Simulation summary

PBEsol predicts that GaAlO3 [#8] (external pressure of 1.5 GPa) (remark: doubtful) has a direction-averaged hole mass mh (harmonic mean) of 3.760 m₀.
PBEsol gives MnAlF5 [#63] (↑↓↑↓ spin stacking of (001) planes) a computed min. direct gap of 2.630 eV.
PBEsol gives BaPbHfZrO6 [#47] (uniaxially strained by +1% along [010]) (remark: doubtful) a CBM effective mass of 0.69 m₀.
rev-vdW-DF2 predicts that ordered PdTe0.5Se1.5 [#7] (-4.5% (001) biaxial strain, out-of-plane dimension fixed) (remark: doubtful) has a shortest Te–neighbor distance in the first coordination shell of 2.615 Å and a maximum distance from Te to its first-shell neighbors of 2.685 Å.
MACE-MPA-0 (machine-learned potential) predicts that ordered HgS0.5Se0.5 [#156] has a lowest optical phonon frequency at Γ (imaginary shown as negative) of 23.59 cm-1.
In the lab, unstrained TiN (Fm-3m) shows a bulk modulus of 277 GPa. PBE gives TiN [#225] (constrained to the HfN lattice) a B0 of 114 GPa.
PW91 gives In2CTe [#160] (+1% (0001) biaxial strain) a mean density of states in a window of roughly ±0.2 eV centred on EF of 0.015 states/eV per atom.
PW91 gives CuAu-ordered Ga2SbAs [P-4m2] (+2.25% biaxial strain in the (100) plane, other dimensions held) an E(ε) − E(0) of 10.50 meV/atom and an average in-plane normal stress (+ tensile, − compressive) of 2.563 GPa.